Computed values

compound; system; theory; remark; transition level above valence band of In0.5Ga0.5As (0/-2) [eV]
As dangling bond (backed by one As, one Ga and one In) with S in place of the As near the interface of Al2O3 on As-terminated In0.5Ga0.5As(001); 0.9 Å into the In0.5Ga0.5As from interface 1, the upper As-terminated (001) face of In0.5Ga0.5As against Al2O3; HISS; "one site in one model; includes a wider rearrangement of the stack; the same calculation in HSE06 missed its lab check"; 0.51